Calculated properties

We ran HSE06 hybrid DFT on GeTe (Pnma, No. 62) and found that its theoretical VBM–CBM gap is 0.54 eV. In the lab, GeTe (R3m) shows an optical gap of 0.8 eV (crystalline, approximate absorption edge, probably Burstein-shifted above the true gap). We ran HSE06 hybrid DFT on CuGa2O3(OH) (P21/c) and found that its theoretical VBM–CBM gap is 2.84 eV. When Ag₂₀Bi₃TcOF₃₁ (Cm, No. 8) is calculated with HSE06 hybrid DFT, the theoretical VBM–CBM gap is 2.40 eV. We ran r²SCAN+rVV10 on ordered MgGa₀.₅Al₀.₅AsTe (Pm, No. 6) and found that its theoretical VBM–CBM gap is 1.32 eV. When ordered Zr₀.₅Ti₀.₅B₂ (P6/mmm, No. 191) is calculated with r2SCAN meta-GGA, the theoretical VBM–CBM gap is 0.00 eV. When As₂S₉ (R32, No. 155) is calculated with G0W0 with spin-orbit coupling, the theoretical VBM–CBM gap is 3.94 eV. We ran HSE06 hybrid DFT on AlTiGeO₄(AsO₄) (P3₁, No. 144) and found that its theoretical VBM–CBM gap is 5.71 eV. When CsZnScS₃ (Cmcm, No. 63) is calculated with r²SCAN+rVV10, the theoretical VBM–CBM gap is 2.43 eV.